Simulation summary

DFT-r2SCAN gives the (0001) surface of bcc V (film 10.6 angstroms in thickness) a mean density of states in a window of roughly ±0.2 eV centred on E_F of 1.485 states/eV per atom.
r2SCAN+rVV10 gives the (100) surface of Sc₄RuCo in No. 97 (film 6.3 angstroms in thickness) a mean density of states in a window of roughly ±0.2 eV centred on E_F of 0.917 states/eV per atom.
HSE03+SOC gives the (110) surface of CaMgLa2 in P4/mmm (14.1 Å film) a mean density of states in a window of roughly ±0.2 eV centred on E_F of 0.799 states/eV per atom.
WC gives the (010) surface of CuGe₂As₃ in No. 44 (film 17.7 angstroms in thickness) a mean density of states in a window of roughly ±0.2 eV centred on E_F of 0.188 states/eV per atom.
r2SCAN+SOC predicts that the (110) surface of AuGeP₂ in No. 122 (film 5.9 angstroms in thickness) has a mean density of states in a window of roughly ±0.2 eV centred on E_F of 0.597 states/eV per atom.
DFT-r2SCAN gives the (10-10) surface of Ti₆MnP₂ in No. 189 (film 5.9 angstroms in thickness) (remark: doubtful) a mean density of states in a window of roughly ±0.2 eV centred on E_F of 0.746 states/eV per atom, a spin polarization near E_F of 0.29 % and a maximum local spin moment of 1.278 μB.
r2SCAN+SOC predicts that the (11-20) surface of Pt2CuZn in R-3m (5.5 Å film) has a mean density of states in a window of roughly ±0.2 eV centred on E_F of 0.555 states/eV per atom.
DFT-PBEsol predicts that the (110) surface of Ni₈Cu in No. 139 (film 5.2 angstroms in thickness) has a mean density of states in a window of roughly ±0.2 eV centred on E_F of 1.601 states/eV per atom, a spin polarization near E_F of -73.76 % and a maximum local spin moment of 0.756 μB.
DFT-PBEsol predicts that the (001) surface of Rh2B in Pnnm (4.7 Å film) has a mean density of states in a window of roughly ±0.2 eV centred on E_F of 1.518 states/eV per atom.
HISS+SOC predicts that a (11-20) thin film of MgIr₂Zn₆ (thickness ≈ 7 Å, indexed as {10-10} in the underlying hexagonal cell, In substituted for the outermost Zn) has a mean density of states in a window of roughly ±0.2 eV centred on E_F of 0.268 states/eV per atom.
DFT-PBEsol gives the (100) surface of Co3Ag2Cu2 in I4mm (5.3 Å film) a mean density of states in a window of roughly ±0.2 eV centred on E_F of 0.907 states/eV per atom, a spin polarization near E_F of -63.49 % and a maximum local spin moment of 1.898 μB.
DFT-r2SCAN gives the (110) surface of Ti₂CoCu in No. 99 (film 8.6 angstroms in thickness) (remark: doubtful) a mean density of states in a window of roughly ±0.2 eV centred on E_F of 0.920 states/eV per atom, a spin polarization near E_F of -18.50 % and a maximum local spin moment of 1.457 μB.
DFT (LDA) gives the (10-10) surface of Ti₃Ni₃GeSi₂ in No. 189 (film 5.3 angstroms in thickness) a mean density of states in a window of roughly ±0.2 eV centred on E_F of 1.176 states/eV per atom.
WC predicts that Ca₂Mg₃Au₂Ga in No. 8 has a mean density of states in a window of roughly ±0.2 eV centred on E_F of 0.487 states/eV per atom.
DFT-r2SCAN predicts that a (0001) thin film of Pt₂Cu (around 13 Å in thickness) (remark: doubtful) has a mean density of states in a window of roughly ±0.2 eV centred on E_F of 0.929 states/eV per atom.
DFT-HSE06 gives the (10-10) surface of Sc₄Ni₂ZnGa in No. 166 (film 6.6 angstroms in thickness) a mean density of states in a window of roughly ±0.2 eV centred on E_F of 0.445 states/eV per atom.